According to rev-vdW-DF2, adsorbed Ni(CH$_{3}$N(CH$_{3}$)CH$_{2}$C(CH$_{3}$)O) fragment on the Si-terminated (111) facet of NiSi$_{2}$ has a minimum adsorbate–surface Ni–Si distance of 2.19 Å, a shortest nickel-nickel bond from adsorbate to surface of 2.52 Å, a minimum adsorbate–surface O–Si distance of 1.69 Å, a minimum adsorbate–surface N–Si distance of 2.11 Å, a Ni–C bond length in the adsorbate of 1.99 Å and a largest C-C bond length inside the adsorbate of 1.53 Å.
At the rev-vdW-DF2 level, Ni(cyclo[CCHCHCHCH])(CH2CHCH2) adsorbed on Ni-terminated δ-Ni2Si(100) (axes b < a < c) shows a minimum adsorbate–surface Ni–Si distance of 2.34 Å, a shortest nickel-nickel bond from adsorbate to surface of 2.62 Å, a minimum adsorbate–surface C–Ni distance of 2.04 Å, a largest C-C bond length inside the adsorbate of 1.48 Å and a length of the longest Ni-C bond within the adsorbed species of 2.02 Å.